Relaxed structures from a DFT study of the etch step *Al + *NH2 + HI(g) → *Al-I + NH3(g) (HI turning NH2 into NH3) on AlN(10-10), with one NH2 on each top Al and one H on each top N

They can include metastable forms, forms that only their symmetry keeps from distorting, and reference structures, such as a clean host or a free molecule. Many lattices were held, and may come from another functional. Learned potentials proposed many of the starting structures, and made any amorphous part.

A slab (48 Al, 37 H, 1 I and 60 N atoms), relaxed in r2SCAN+rVV10 with the first 72 atoms held:
146
Lattice="10.556 0 0 -4.6852 8.7729 0 0 0 30" pbc="T T F"
H 1.182 0.505 6
H 3.919 1.971 6
H 6.657 3.428 6
H -1.161 4.895 6
H 1.577 6.352 6
H 4.315 7.818 6
H 2.739 0.37 6.476
H 5.476 1.83 6.475
H 8.215 3.294 6.476
H 0.396 4.754 6.475
H 3.135 6.218 6.476
H 5.872 7.679 6.476
N 1.778 0.233 6.77
N 4.515 1.695 6.77
N 7.253 3.156 6.771
N -0.566 4.62 6.77
N 2.173 6.081 6.771
N 4.91 7.544 6.77
H 8.093 1.277 7.665
H 0.274 2.738 7.665
H 3.012 4.201 7.665
H 5.75 5.662 7.665
H -2.068 7.125 7.665
H 0.67 8.586 7.665
Al 1.391 0.721 8.49
Al 4.128 2.183 8.49
Al 6.866 3.645 8.49
Al -0.952 5.107 8.49
Al 1.786 6.569 8.49
Al 4.524 8.031 8.49
N 8.298 0.921 8.607
N 0.48 2.384 8.607
N 3.218 3.846 8.607
N 5.956 5.308 8.607
N -1.863 6.77 8.607
N 0.875 8.232 8.607
N 3.023 0.95 9.423
N 5.761 2.412 9.423
N -2.057 3.875 9.423
N 0.681 5.337 9.423
N 3.418 6.799 9.423
N -4.4 8.261 9.423
Al 6.633 0.752 9.457
Al 9.371 2.214 9.457
Al 1.553 3.676 9.457
Al 4.29 5.138 9.457
Al 7.028 6.6 9.457
Al -0.79 8.062 9.457
Al 0.003 0.001 11.213
N 6.924 0.212 11.232
Al 2.741 1.463 11.213
N -0.894 1.674 11.232
Al 5.479 2.925 11.213
N 1.843 3.136 11.232
Al -2.339 4.387 11.213
N 4.581 4.598 11.232
Al 0.398 5.849 11.213
N -3.237 6.06 11.232
Al 3.136 7.311 11.213
N -0.499 7.522 11.232
Al 5.278 0.001 12.131
N 1.648 0.213 12.116
Al 8.016 1.463 12.131
N 4.386 1.676 12.116
Al 0.198 2.925 12.131
N 7.124 3.138 12.116
Al 2.936 4.387 12.131
N -0.694 4.6 12.116
Al 5.673 5.849 12.131
N 2.043 6.062 12.116
Al -2.145 7.311 12.131
N 4.781 7.524 12.116
Al 1.371 0.734 13.909
N 8.294 0.944 13.919
Al 4.104 2.19 13.904
N 0.477 2.406 13.919
Al 6.847 3.654 13.901
N 3.211 3.865 13.915
Al -0.968 5.119 13.903
N 5.951 5.329 13.915
Al 1.765 6.581 13.908
N -1.863 6.793 13.915
Al 4.503 8.046 13.906
N 0.869 8.253 13.92
Al 6.649 0.726 14.822
N 3.016 0.943 14.813
Al -1.166 2.189 14.823
N 5.753 2.401 14.794
Al 1.568 3.653 14.825
N -2.061 3.865 14.793
Al 4.297 5.12 14.801
N 0.675 5.329 14.804
Al -3.511 6.588 14.801
N 3.415 6.796 14.809
Al -0.775 8.041 14.828
N -4.409 8.256 14.808
Al -0.005 0.021 16.593
N 6.926 0.209 16.61
Al 2.72 1.477 16.597
N 9.663 1.668 16.612
Al 5.451 2.941 16.558
N 1.846 3.138 16.613
Al -2.341 4.419 16.558
N 4.571 4.599 16.587
Al 0.395 5.87 16.583
N -3.234 6.068 16.583
Al 3.12 7.332 16.593
N -0.5 7.518 16.614
N 1.661 0.176 17.441
N 4.398 1.656 17.426
N 7.123 3.144 17.378
N -0.682 4.576 17.413
Al 5.684 5.829 17.437
N 2.059 6.039 17.432
N 4.796 7.492 17.45
Al 8.011 1.457 17.53
Al 2.938 4.371 17.544
Al 0.208 2.896 17.559
Al -2.127 7.283 17.552
Al 0.607 8.744 17.558
H 1.479 0.544 18.389
H 4.278 1.98 18.391
H 6.976 3.341 18.368
H -0.902 4.873 18.37
H 1.827 6.443 18.36
H 4.711 7.777 18.44
N 7.99 1.242 19.318
N 0.525 2.395 19.264
N 3.331 3.946 19.287
N 5.935 5.305 19.271
N -1.979 6.659 19.267
N 0.895 8.16 19.254
H 5.35 4.494 19.522
H 6.93 5.192 19.502
H -0.013 1.678 19.743
H 2.896 3.113 19.67
H -1.066 6.536 19.689
H 1.606 8.706 19.738
H 8.385 0.449 19.822
H 8.264 2.043 19.879
H 5.652 6.083 19.925
H 0.111 8.066 19.888
H 0.882 3.024 19.969
H 3.195 4.67 19.989
H -2.563 7.103 19.978
I 5.586 8.019 21.211

A slab (48 Al, 34 H, 1 I and 59 N atoms), relaxed in r2SCAN+rVV10 with the first 72 atoms held:
142
Lattice="10.556 0 0 -4.6852 8.7729 0 0 0 30" pbc="T T F"
H 1.182 0.505 6
H 3.919 1.971 6
H 6.657 3.428 6
H -1.161 4.895 6
H 1.577 6.352 6
H 4.315 7.818 6
H 2.739 0.37 6.476
H 5.476 1.83 6.475
H 8.215 3.294 6.476
H 0.396 4.754 6.475
H 3.135 6.218 6.476
H 5.872 7.679 6.476
N 1.778 0.233 6.77
N 4.515 1.695 6.77
N 7.253 3.156 6.771
N -0.566 4.62 6.77
N 2.173 6.081 6.771
N 4.91 7.544 6.77
H 8.093 1.277 7.665
H 0.274 2.738 7.665
H 3.012 4.201 7.665
H 5.75 5.662 7.665
H -2.068 7.125 7.665
H 0.67 8.586 7.665
Al 1.391 0.721 8.49
Al 4.128 2.183 8.49
Al 6.866 3.645 8.49
Al -0.952 5.107 8.49
Al 1.786 6.569 8.49
Al 4.524 8.031 8.49
N 8.298 0.921 8.607
N 0.48 2.384 8.607
N 3.218 3.846 8.607
N 5.956 5.308 8.607
N -1.863 6.77 8.607
N 0.875 8.232 8.607
N 3.023 0.95 9.423
N 5.761 2.412 9.423
N -2.057 3.875 9.423
N 0.681 5.337 9.423
N 3.418 6.799 9.423
N -4.4 8.261 9.423
Al 6.633 0.752 9.457
Al 9.371 2.214 9.457
Al 1.553 3.676 9.457
Al 4.29 5.138 9.457
Al 7.028 6.6 9.457
Al -0.79 8.062 9.457
Al 0.003 0.001 11.213
N 6.924 0.212 11.232
Al 2.741 1.463 11.213
N -0.894 1.674 11.232
Al 5.479 2.925 11.213
N 1.843 3.136 11.232
Al -2.339 4.387 11.213
N 4.581 4.598 11.232
Al 0.398 5.849 11.213
N -3.237 6.06 11.232
Al 3.136 7.311 11.213
N -0.499 7.522 11.232
Al 5.278 0.001 12.131
N 1.648 0.213 12.116
Al 8.016 1.463 12.131
N 4.386 1.676 12.116
Al 0.198 2.925 12.131
N 7.124 3.138 12.116
Al 2.936 4.387 12.131
N -0.694 4.6 12.116
Al 5.673 5.849 12.131
N 2.043 6.062 12.116
Al -2.145 7.311 12.131
N 4.781 7.524 12.116
Al 1.37 0.731 13.905
N 8.298 0.945 13.914
Al 4.107 2.194 13.903
N 0.476 2.406 13.915
Al 6.844 3.655 13.905
N 3.212 3.866 13.914
Al -0.975 5.119 13.905
N 5.953 5.33 13.922
Al 1.765 6.58 13.904
N -1.867 6.793 13.926
Al 4.503 8.043 13.903
N 0.872 8.254 13.921
Al 6.653 0.735 14.816
N 3.018 0.939 14.801
Al -1.169 2.197 14.814
N 5.752 2.404 14.799
Al 1.567 3.657 14.814
N -2.068 3.871 14.808
Al 4.302 5.116 14.816
N 0.668 5.331 14.801
Al 7.042 6.576 14.825
N 3.412 6.791 14.794
Al -0.769 8.043 14.823
N -4.405 8.249 14.802
Al 10.534 0.023 16.571
N 6.944 0.224 16.593
Al 2.731 1.491 16.573
N -0.886 1.683 16.596
Al 5.459 2.94 16.577
N 1.847 3.139 16.593
Al 8.199 4.397 16.588
N 4.579 4.594 16.595
Al 0.391 5.863 16.582
N -3.231 6.062 16.638
Al 3.119 7.329 16.57
N -0.493 7.527 16.629
N 1.649 0.201 17.416
N 4.395 1.64 17.425
N 7.123 3.113 17.426
N -0.688 4.572 17.425
N 2.055 6.029 17.409
N 4.786 7.499 17.417
Al 8.042 1.455 17.538
Al 0.222 2.902 17.53
Al 2.946 4.367 17.538
Al 5.664 5.821 17.546
Al -2.141 7.329 17.498
Al 0.643 8.763 17.554
H 1.848 6.448 18.335
H 1.434 0.557 18.36
H 4.18 1.987 18.371
H 6.9 3.456 18.372
H -0.825 4.877 18.396
H 4.579 7.854 18.362
N 8.472 0.991 19.248
N 0.602 2.408 19.241
N 3.273 3.815 19.247
N 1.2 8.257 19.196
N 5.882 5.241 19.264
H 9.445 1.101 19.515
H 1.567 2.536 19.536
H 2.15 8.487 19.47
H 4.234 3.905 19.565
H 6.759 5.465 19.719
H 5.165 5.531 19.922
H 7.902 1.261 20.04
H 0.006 2.657 20.02
H 2.673 4.111 20.007
H 0.627 8.129 20.014
I -1.79 6.954 20.053

A slab (48 Al, 34 H, 1 I and 59 N atoms), relaxed in r2SCAN+rVV10 with the first 72 atoms held:
142
Lattice="10.556 0 0 -4.6852 8.7729 0 0 0 30" pbc="T T F"
H 1.182 0.505 6
H 3.919 1.971 6
H 6.657 3.428 6
H -1.161 4.895 6
H 1.577 6.352 6
H 4.315 7.818 6
H 2.739 0.37 6.476
H 5.476 1.83 6.475
H 8.215 3.294 6.476
H 0.396 4.754 6.475
H 3.135 6.218 6.476
H 5.872 7.679 6.476
N 1.778 0.233 6.77
N 4.515 1.695 6.77
N 7.253 3.156 6.771
N -0.566 4.62 6.77
N 2.173 6.081 6.771
N 4.91 7.544 6.77
H 8.093 1.277 7.665
H 0.274 2.738 7.665
H 3.012 4.201 7.665
H 5.75 5.662 7.665
H -2.068 7.125 7.665
H 0.67 8.586 7.665
Al 1.391 0.721 8.49
Al 4.128 2.183 8.49
Al 6.866 3.645 8.49
Al -0.952 5.107 8.49
Al 1.786 6.569 8.49
Al 4.524 8.031 8.49
N 8.298 0.921 8.607
N 0.48 2.384 8.607
N 3.218 3.846 8.607
N 5.956 5.308 8.607
N -1.863 6.77 8.607
N 0.875 8.232 8.607
N 3.023 0.95 9.423
N 5.761 2.412 9.423
N -2.057 3.875 9.423
N 0.681 5.337 9.423
N 3.418 6.799 9.423
N -4.4 8.261 9.423
Al 6.633 0.752 9.457
Al 9.371 2.214 9.457
Al 1.553 3.676 9.457
Al 4.29 5.138 9.457
Al 7.028 6.6 9.457
Al -0.79 8.062 9.457
Al 0.003 0.001 11.213
N 6.924 0.212 11.232
Al 2.741 1.463 11.213
N -0.894 1.674 11.232
Al 5.479 2.925 11.213
N 1.843 3.136 11.232
Al -2.339 4.387 11.213
N 4.581 4.598 11.232
Al 0.398 5.849 11.213
N -3.237 6.06 11.232
Al 3.136 7.311 11.213
N -0.499 7.522 11.232
Al 5.278 0.001 12.131
N 1.648 0.213 12.116
Al 8.016 1.463 12.131
N 4.386 1.676 12.116
Al 0.198 2.925 12.131
N 7.124 3.138 12.116
Al 2.936 4.387 12.131
N -0.694 4.6 12.116
Al 5.673 5.849 12.131
N 2.043 6.062 12.116
Al -2.145 7.311 12.131
N 4.781 7.524 12.116
Al 1.37 0.732 13.905
N 8.297 0.946 13.914
Al 4.106 2.195 13.902
N 0.478 2.406 13.918
Al 6.845 3.654 13.906
N 3.21 3.867 13.917
Al -0.974 5.12 13.903
N 5.953 5.328 13.92
Al 1.767 6.579 13.907
N -1.867 6.794 13.924
Al 4.503 8.044 13.9
N 0.871 8.252 13.92
Al 6.652 0.734 14.816
N 3.018 0.941 14.805
Al -1.169 2.197 14.816
N 5.75 2.403 14.795
Al 1.567 3.655 14.821
N -2.062 3.873 14.802
Al 4.304 5.116 14.819
N 0.668 5.328 14.803
Al 7.041 6.576 14.82
N 3.417 6.792 14.792
Al -0.77 8.043 14.82
N -4.406 8.25 14.799
Al 10.528 0.022 16.567
N 6.939 0.221 16.592
Al 2.739 1.495 16.576
N -0.887 1.681 16.598
Al 5.462 2.937 16.573
N 1.848 3.137 16.612
Al 8.201 4.396 16.583
N 4.576 4.591 16.6
Al 0.389 5.865 16.581
N -3.232 6.063 16.626
Al 3.129 7.335 16.568
N -0.5 7.526 16.627
N 1.646 0.205 17.402
N 4.396 1.644 17.437
N 7.131 3.104 17.398
N -0.685 4.569 17.442
N 2.055 6.047 17.385
N 4.801 7.492 17.43
Al 8.032 1.454 17.536
Al 0.222 2.893 17.543
Al 2.939 4.388 17.537
Al -2.15 7.324 17.481
Al 5.671 5.804 17.556
Al 0.639 8.756 17.556
H 6.933 3.519 18.326
H 1.844 6.442 18.32
H 1.433 0.492 18.362
H 4.222 2.017 18.382
H -0.841 4.887 18.405
H 4.575 7.848 18.371
N 5.907 5.092 19.203
N 1.147 8.214 19.202
N 8.406 0.964 19.25
N 0.497 2.396 19.28
N 3.159 3.93 19.295
H 9.363 1.147 19.541
H 2.09 8.43 19.507
H 5.281 4.382 19.559
H 1.374 2.087 19.677
H 2.279 3.662 19.721
H 3.533 4.666 19.886
H 7.797 1.232 20.014
H -0.07 2.754 20.037
H 6.389 5.534 19.971
I -1.939 7.009 20.05
H 0.545 8.09 20.001

A slab (48 Al, 34 H, 1 I and 59 N atoms), relaxed in r2SCAN+rVV10 with the first 72 atoms held:
142
Lattice="10.556 0 0 -4.6852 8.7729 0 0 0 30" pbc="T T F"
H 1.182 0.505 6
H 3.919 1.971 6
H 6.657 3.428 6
H -1.161 4.895 6
H 1.577 6.352 6
H 4.315 7.818 6
H 2.739 0.37 6.476
H 5.476 1.83 6.475
H 8.215 3.294 6.476
H 0.396 4.754 6.475
H 3.135 6.218 6.476
H 5.872 7.679 6.476
N 1.778 0.233 6.77
N 4.515 1.695 6.77
N 7.253 3.156 6.771
N -0.566 4.62 6.77
N 2.173 6.081 6.771
N 4.91 7.544 6.77
H 8.093 1.277 7.665
H 0.274 2.738 7.665
H 3.012 4.201 7.665
H 5.75 5.662 7.665
H -2.068 7.125 7.665
H 0.67 8.586 7.665
Al 1.391 0.721 8.49
Al 4.128 2.183 8.49
Al 6.866 3.645 8.49
Al -0.952 5.107 8.49
Al 1.786 6.569 8.49
Al 4.524 8.031 8.49
N 8.298 0.921 8.607
N 0.48 2.384 8.607
N 3.218 3.846 8.607
N 5.956 5.308 8.607
N -1.863 6.77 8.607
N 0.875 8.232 8.607
N 3.023 0.95 9.423
N 5.761 2.412 9.423
N -2.057 3.875 9.423
N 0.681 5.337 9.423
N 3.418 6.799 9.423
N -4.4 8.261 9.423
Al 6.633 0.752 9.457
Al 9.371 2.214 9.457
Al 1.553 3.676 9.457
Al 4.29 5.138 9.457
Al 7.028 6.6 9.457
Al -0.79 8.062 9.457
Al 0.003 0.001 11.213
N 6.924 0.212 11.232
Al 2.741 1.463 11.213
N -0.894 1.674 11.232
Al 5.479 2.925 11.213
N 1.843 3.136 11.232
Al -2.339 4.387 11.213
N 4.581 4.598 11.232
Al 0.398 5.849 11.213
N -3.237 6.06 11.232
Al 3.136 7.311 11.213
N -0.499 7.522 11.232
Al 5.278 0.001 12.131
N 1.648 0.213 12.116
Al 8.016 1.463 12.131
N 4.386 1.676 12.116
Al 0.198 2.925 12.131
N 7.124 3.138 12.116
Al 2.936 4.387 12.131
N -0.694 4.6 12.116
Al 5.673 5.849 12.131
N 2.043 6.062 12.116
Al -2.145 7.311 12.131
N 4.781 7.524 12.116
Al 1.37 0.731 13.903
N 8.299 0.944 13.913
Al 4.108 2.193 13.904
N 0.477 2.407 13.913
Al 6.845 3.656 13.904
N 3.211 3.865 13.913
Al -0.974 5.119 13.907
N 5.953 5.33 13.921
Al 1.764 6.581 13.904
N -1.866 6.793 13.927
Al 4.503 8.041 13.904
N 0.87 8.254 13.921
Al 6.654 0.735 14.813
N 3.018 0.937 14.801
Al -1.169 2.197 14.813
N 5.756 2.405 14.796
Al 1.567 3.658 14.812
N -2.067 3.871 14.807
Al 4.301 5.116 14.815
N 0.67 5.334 14.808
Al 7.042 6.575 14.826
N 3.409 6.789 14.794
Al -0.77 8.041 14.826
N -4.402 8.249 14.798
Al 10.534 0.022 16.568
N 6.936 0.217 16.589
Al 2.729 1.494 16.57
N -0.884 1.685 16.592
Al 5.467 2.943 16.574
N 1.845 3.141 16.592
Al 8.201 4.389 16.59
N 4.577 4.592 16.591
Al 0.392 5.861 16.59
N -3.229 6.054 16.638
Al 3.122 7.328 16.572
N -0.493 7.522 16.641
N 1.651 0.2 17.42
N 4.395 1.653 17.405
N 7.136 3.095 17.431
N -0.688 4.571 17.426
N 2.053 6.036 17.432
N 4.795 7.484 17.394
Al 5.317 0.002 17.541
Al 8.051 1.425 17.54
Al 0.222 2.902 17.525
Al 2.948 4.36 17.541
Al 5.663 5.815 17.544
Al -2.148 7.322 17.503
H 4.59 7.906 18.317
H 1.427 0.553 18.363
H 4.175 1.989 18.354
H 6.911 3.425 18.38
H -0.829 4.865 18.399
H 1.905 6.433 18.373
N 8.501 0.884 19.205
N 0.569 2.419 19.245
N 3.269 3.786 19.243
N 5.852 5.211 19.257
N 1.099 8.394 19.26
H 9.406 1.106 19.6
H 1.531 2.516 19.555
H 4.226 3.896 19.564
H 6.737 5.38 19.72
H 7.973 0.293 19.828
H 6.139 0.419 19.778
H 5.149 5.527 19.917
H 0.418 7.958 19.867
H -0.032 2.676 20.018
H 2.658 4.046 20.007
I -1.849 6.882 20.067

A slab (48 Al, 34 H, 1 I and 59 N atoms), relaxed in r2SCAN+rVV10 with the first 72 atoms held:
142
Lattice="10.556 0 0 -4.6852 8.7729 0 0 0 30" pbc="T T F"
H 1.182 0.505 6
H 3.919 1.971 6
H 6.657 3.428 6
H -1.161 4.895 6
H 1.577 6.352 6
H 4.315 7.818 6
H 2.739 0.37 6.476
H 5.476 1.83 6.475
H 8.215 3.294 6.476
H 0.396 4.754 6.475
H 3.135 6.218 6.476
H 5.872 7.679 6.476
N 1.778 0.233 6.77
N 4.515 1.695 6.77
N 7.253 3.156 6.771
N -0.566 4.62 6.77
N 2.173 6.081 6.771
N 4.91 7.544 6.77
H 8.093 1.277 7.665
H 0.274 2.738 7.665
H 3.012 4.201 7.665
H 5.75 5.662 7.665
H -2.068 7.125 7.665
H 0.67 8.586 7.665
Al 1.391 0.721 8.49
Al 4.128 2.183 8.49
Al 6.866 3.645 8.49
Al -0.952 5.107 8.49
Al 1.786 6.569 8.49
Al 4.524 8.031 8.49
N 8.298 0.921 8.607
N 0.48 2.384 8.607
N 3.218 3.846 8.607
N 5.956 5.308 8.607
N -1.863 6.77 8.607
N 0.875 8.232 8.607
N 3.023 0.95 9.423
N 5.761 2.412 9.423
N -2.057 3.875 9.423
N 0.681 5.337 9.423
N 3.418 6.799 9.423
N -4.4 8.261 9.423
Al 6.633 0.752 9.457
Al 9.371 2.214 9.457
Al 1.553 3.676 9.457
Al 4.29 5.138 9.457
Al 7.028 6.6 9.457
Al -0.79 8.062 9.457
Al 0.003 0.001 11.213
N 6.924 0.212 11.232
Al 2.741 1.463 11.213
N -0.894 1.674 11.232
Al 5.479 2.925 11.213
N 1.843 3.136 11.232
Al -2.339 4.387 11.213
N 4.581 4.598 11.232
Al 0.398 5.849 11.213
N -3.237 6.06 11.232
Al 3.136 7.311 11.213
N -0.499 7.522 11.232
Al 5.278 0.001 12.131
N 1.648 0.213 12.116
Al 8.016 1.463 12.131
N 4.386 1.676 12.116
Al 0.198 2.925 12.131
N 7.124 3.138 12.116
Al 2.936 4.387 12.131
N -0.694 4.6 12.116
Al 5.673 5.849 12.131
N 2.043 6.062 12.116
Al -2.145 7.311 12.131
N 4.781 7.524 12.116
Al 1.37 0.731 13.905
N 8.298 0.945 13.914
Al 4.107 2.194 13.903
N 0.476 2.406 13.914
Al 6.844 3.655 13.905
N 3.212 3.867 13.914
Al -0.975 5.119 13.905
N 5.954 5.33 13.922
Al 1.765 6.58 13.904
N -1.867 6.793 13.926
Al 4.503 8.043 13.903
N 0.872 8.254 13.921
Al 6.654 0.734 14.816
N 3.018 0.939 14.801
Al -1.169 2.196 14.814
N 5.752 2.404 14.798
Al 1.567 3.657 14.814
N -2.067 3.871 14.807
Al 4.302 5.116 14.816
N 0.668 5.331 14.802
Al 7.042 6.577 14.825
N 3.413 6.791 14.794
Al -0.769 8.043 14.823
N -4.405 8.249 14.802
Al 10.534 0.023 16.571
N 6.945 0.223 16.593
Al 2.731 1.491 16.572
N -0.886 1.682 16.596
Al 5.458 2.94 16.576
N 1.847 3.139 16.593
Al 8.199 4.397 16.587
N 4.578 4.595 16.595
Al 0.391 5.863 16.582
N -3.231 6.063 16.638
Al 3.119 7.329 16.571
N -0.492 7.527 16.63
N 1.649 0.201 17.416
N 4.395 1.64 17.424
N 7.122 3.113 17.422
N -0.688 4.572 17.425
N 2.055 6.029 17.41
N 4.787 7.498 17.42
Al 8.042 1.457 17.536
Al 0.222 2.902 17.53
Al 2.946 4.367 17.538
Al 5.664 5.819 17.547
Al -2.141 7.329 17.498
Al 0.644 8.763 17.554
H 1.849 6.449 18.336
H 1.434 0.556 18.36
H 4.181 1.987 18.37
H 6.898 3.457 18.367
H -0.826 4.876 18.396
H 4.58 7.853 18.364
N 8.468 1.005 19.25
N 0.603 2.409 19.242
N 3.274 3.815 19.247
N 1.204 8.26 19.197
N 5.894 5.227 19.26
H 9.441 1.109 19.52
H 1.567 2.536 19.536
H 2.154 8.491 19.468
H 4.235 3.895 19.564
H 6.773 5.455 19.711
H 5.18 5.498 19.928
H 7.896 1.276 20.04
H 0.007 2.661 20.02
H 2.677 4.112 20.009
H 0.632 8.134 20.016
I -1.788 6.959 20.054

A slab (48 Al, 34 H, 1 I and 59 N atoms), relaxed in r2SCAN+rVV10 with the first 72 atoms held:
142
Lattice="10.556 0 0 -4.6852 8.7729 0 0 0 30" pbc="T T F"
H 1.182 0.505 6
H 3.919 1.971 6
H 6.657 3.428 6
H -1.161 4.895 6
H 1.577 6.352 6
H 4.315 7.818 6
H 2.739 0.37 6.476
H 5.476 1.83 6.475
H 8.215 3.294 6.476
H 0.396 4.754 6.475
H 3.135 6.218 6.476
H 5.872 7.679 6.476
N 1.778 0.233 6.77
N 4.515 1.695 6.77
N 7.253 3.156 6.771
N -0.566 4.62 6.77
N 2.173 6.081 6.771
N 4.91 7.544 6.77
H 8.093 1.277 7.665
H 0.274 2.738 7.665
H 3.012 4.201 7.665
H 5.75 5.662 7.665
H -2.068 7.125 7.665
H 0.67 8.586 7.665
Al 1.391 0.721 8.49
Al 4.128 2.183 8.49
Al 6.866 3.645 8.49
Al -0.952 5.107 8.49
Al 1.786 6.569 8.49
Al 4.524 8.031 8.49
N 8.298 0.921 8.607
N 0.48 2.384 8.607
N 3.218 3.846 8.607
N 5.956 5.308 8.607
N -1.863 6.77 8.607
N 0.875 8.232 8.607
N 3.023 0.95 9.423
N 5.761 2.412 9.423
N -2.057 3.875 9.423
N 0.681 5.337 9.423
N 3.418 6.799 9.423
N -4.4 8.261 9.423
Al 6.633 0.752 9.457
Al 9.371 2.214 9.457
Al 1.553 3.676 9.457
Al 4.29 5.138 9.457
Al 7.028 6.6 9.457
Al -0.79 8.062 9.457
Al 0.003 0.001 11.213
N 6.924 0.212 11.232
Al 2.741 1.463 11.213
N -0.894 1.674 11.232
Al 5.479 2.925 11.213
N 1.843 3.136 11.232
Al -2.339 4.387 11.213
N 4.581 4.598 11.232
Al 0.398 5.849 11.213
N -3.237 6.06 11.232
Al 3.136 7.311 11.213
N -0.499 7.522 11.232
Al 5.278 0.001 12.131
N 1.648 0.213 12.116
Al 8.016 1.463 12.131
N 4.386 1.676 12.116
Al 0.198 2.925 12.131
N 7.124 3.138 12.116
Al 2.936 4.387 12.131
N -0.694 4.6 12.116
Al 5.673 5.849 12.131
N 2.043 6.062 12.116
Al -2.145 7.311 12.131
N 4.781 7.524 12.116
Al 1.37 0.733 13.9
N 8.293 0.942 13.917
Al 4.109 2.192 13.907
N 0.472 2.405 13.913
Al 6.846 3.659 13.903
N 3.215 3.866 13.92
Al -0.971 5.118 13.906
N 5.95 5.332 13.924
Al 1.765 6.583 13.902
N -1.866 6.79 13.921
Al 4.504 8.042 13.905
N 0.873 8.257 13.918
Al 6.648 0.733 14.822
N 3.014 0.938 14.792
Al -1.173 2.195 14.815
N 5.759 2.411 14.803
Al 1.563 3.654 14.815
N 8.487 3.87 14.803
Al 4.301 5.116 14.821
N 0.678 5.332 14.796
Al -3.509 6.58 14.821
N 3.411 6.79 14.804
Al -0.772 8.042 14.821
N -4.402 8.252 14.798
Al -0.002 0.033 16.567
N 6.922 0.211 16.612
Al 2.72 1.482 16.566
N 9.655 1.672 16.595
Al 5.468 2.944 16.58
N 1.828 3.131 16.592
Al -2.343 4.403 16.584
N 4.582 4.605 16.628
Al 0.395 5.868 16.576
N 7.318 6.06 16.627
Al 3.109 7.331 16.575
N -0.485 7.525 16.605
N 1.662 0.179 17.429
N 4.388 1.662 17.38
N 7.142 3.11 17.442
N -0.673 4.573 17.4
N 2.062 6.036 17.439
N 4.787 7.519 17.4
Al 5.276 0.006 17.536
Al 8.032 1.425 17.542
Al 0.195 2.904 17.532
Al 5.665 5.864 17.486
Al 2.926 4.34 17.557
Al -2.105 7.289 17.557
H 4.175 2.053 18.315
H -0.907 4.961 18.331
H 1.495 0.563 18.37
H 6.967 3.415 18.407
H 1.862 6.387 18.386
H 4.652 7.881 18.352
N 0.38 2.318 19.247
N 3.081 3.616 19.204
N -1.65 6.705 19.209
N 8.303 0.852 19.257
N 0.832 8.384 19.31
H -0.254 1.581 19.538
H 2.378 2.949 19.504
H 7.884 0.004 19.617
H -0.708 6.779 19.566
H 6.123 0.283 19.77
H -0.026 8.391 19.851
H 8.401 1.493 20.034
H 0.489 2.961 20.022
H 3.532 4.031 20.003
H -2.288 6.531 19.97
I 5.81 5.504 20.051
